* AlAs₄In₃ (P4̄3m, No. 215), Hf at the In position, alloy with ordered site occupancies: r²SCAN+rVV10 Hf–As nearest-neighbour bond length for charge +1 2.59 Å, Hf displacement from the ideal lattice site, charge state +1 0.01 Å